According to LAK on r²SCAN geometries, a Ga atom (bonded to 4 O; 3.05 Å from the defect) at interstitial H (charge -1; as a hydroxyl; nearest metals Zn at 2.3 Å, Ga at 2.3 Å, Ga at 2.4 Å, Ga at 2.7 Å and Ga at 3.0 Å) in gallium zinc oxide (amorphous, 5 Ga per 1 Zn) (remark: such values missed their lab check; a learned potential made the glass; metals trap two of the electrons; includes a lasting rearrangement of the glass) has a nuclear quadrupole coupling constant C_Q of ⁷¹Ga of -18.0 MHz.
According to LAK on r²SCAN geometries, a Ga atom (bonded to 5 O; 3.46 Å from the defect) at an O vacancy holding two H (charge +2; as one H on metal and a hydroxyl; the missing O was bonded to 2 In and 1 Ga; nearest metals Ga at 1.9 Å, In at 2.3 Å, In at 2.4 Å, In at 3.4 Å and Ga at 3.5 Å) in amorphous In-Ga oxide (In:Ga = 1:2) (remark: such values missed their lab check; a learned potential made the glass; includes a lasting rearrangement of the glass) has a nuclear quadrupole coupling constant C_Q of ⁷¹Ga of 14.7 MHz.
At the HSE06 on r²SCAN geometries level, a Ga atom (neighbours O at 1.83, 1.94, 2.03 and 2.06 Å; H at 1.62 Å; nearest metal Ga at 3.06 Å; 1.62 Å from the defect) at an O vacancy holding two H (charge 0; as two H on metals; the missing O was bonded to 3 Ga; nearest metals Ga at 1.6 Å, Ga at 2.0 Å, Ga at 2.1 Å, Ga at 3.0 Å and Ga at 3.6 Å) in Ga<sub>2</sub>O<sub>3</sub> in the amorphous state (remark: such values missed their lab check; a learned potential made the glass) shows a nuclear quadrupole coupling constant C_Q of ⁷¹Ga of -36.0 MHz and an asymmetry η<sub>Q</sub> of the quadrupole coupling tensor of 0.31.
According to HSE06 on r²SCAN geometries, a Ga atom (bonded to 5 O; 2.72 Å from the defect) at interstitial H (charge -1; as H on metal; nearest metals Ga at 1.5 Å, In at 2.2 Å, Ga at 2.7 Å, Ga at 3.1 Å and Ga at 3.2 Å) in indium gallium oxide (amorphous, 1 In per 5 Ga) (remark: such values missed their lab check; a learned potential made the glass; usually not the lowest form at this charge) has a nuclear quadrupole coupling constant C_Q of ⁷¹Ga of 28.9 MHz.
At the LAK on r²SCAN geometries level, a Ga atom (bonded to 4 O; 2.51 Å from the defect) at interstitial H (charge -1; as a hydroxyl; nearest metals Ga at 2.5 Å, Zn at 2.5 Å, Ga at 2.5 Å, Ga at 2.7 Å and Ga at 2.8 Å) in gallium zinc oxide (amorphous, 2 Ga per 1 Zn) (remark: such values missed their lab check; a learned potential made the glass; metals trap two of the electrons) shows a nuclear quadrupole coupling constant C_Q of ⁷¹Ga of -9.4 MHz.